Within r2SCANh, C$_3$Si$_2$ (No. 160) is found to have a calculated min. direct gap of 2.481 eV.
Within DFT (PBE), RbKCl$_2$ (No. 123) (uniaxial strain ∥ [100]: +1.5%, transverse dimensions constant) (remark: without LO-TO splitting) is found to have an ω$_{max}$(Γ) of 133 1/cm.
Within DFT (PBE), AlGa$_5$N$_6$ (No. 157) is found to have a calculated min. direct gap of 2.119 eV.
ZnSiO$_3$ (No. 155) was studied in MACE-MPA-0 (machine-learned potential), where its wavenumber of the lowest-lying optical phonon at the Brillouin zone centre (negative if imaginary) equals 72.61 1/cm.
InN (F-43m) was studied in GFN1-xTB (tight binding), where its energy relative to wurtzite equals -9.69 meV atom⁻¹.
Within PET-OMAD-S (machine-learned potential), W5Mo2C7 (Cm) is found to have a bulk elastic modulus of 355 GPa.
Within PBEsol+D3(BJ), Sn3Si (P-4m2) (+1.6% uniaxial strain along [110], other dimensions held) is found to have a calculated E$_{gap}$ of 0.0 eV.
VMoS3Se (P3m1) was studied in PBE+D3(BJ), where its heat of formation equals -0.9 eV per atom.
Cd$_2$SnGeO$_6$ (No. 146) was studied in SevenNet-l3i5+D3(BJ) (machine-learned potential) (remark: without LO-TO splitting), where its ω$_{max}$(Γ) equals 695 1/cm.
Within Stillinger-Weber (force field), CdZnSeTe (No. 156) (+3% isotropic strain within the (10-10) plane) is found to have a volume per atom of 29 Å³ per atom.
Within LAK, Nb5P6 (P63/mcm) is found to have a density of states within about 0.4 eV of the Fermi energy of 0.414 states/eV per atom.
α-Cr was studied in DFT (r2SCAN), where its density of states within about 0.2 eV of the Fermi energy equals 0.610 states/eV per atom, its ⟨v$_F$⟩ equals 5.675 10⁵ m/s, its free-carrier plasma energy averaged over all directions equals 7.223 eV and its product of resistivity and electron mean free path, averaged over directions equals 6.092 10⁻¹⁶ Ω m².